{"formula": "Rh/h-BN free-standing monolayer with a pentagon-heptagon grain boundary, tilt angle 21.8°, homoelemental B-B bonds (one Rh atom)", "case": "activated state for permeation through the membrane", "xc": "r2SCAN+rVV10", "height above the sheet's mid-plane [Å]": 0.34, "Bader charge of Rh [e]": -0.14, "Hirshfeld moment of Rh [μB]": 0.59, "net spin moment [μB]": 1, "shortest Rh-N distance [Å]": 1.91, "shortest Rh-B distance [Å]": 1.95}